DFT results

Q: What does DFT-r2SCAN give for a neutral vacant Zn site (site 1 of 2) in O4 Rb2 Zn3 (space group C2/c) (36-atom supercell)?
A: The computed maximum gap around the Fermi energy is 2.209 eV and the computed ε(lowest unoccupied) − ε(highest occupied) is 0.000 eV.

Q: What does DFT-HSE06 give for a neutral Ra vacancy in Ra2MgMoO6 (space group Fm-3m) (30-atom cell) (remark: doubtful)?
A: The computed maximum gap around the Fermi energy is 1.923 eV.

Q: What does HSE12 give for Al1 Cr3 Mn1 Se8 Zn1 (space group R3m)?
A: The largest local spin magnetic moment μ_spin is 4.493 μB.

Task: estimate the DFT-HSE06 result for the (010) facet of Mo1 Ta1 W2 (space group Imm2) (film thickness 4.5 Å).
Answer: DOS near E_F (about ±0.2 eV) 0.783 states/eV per atom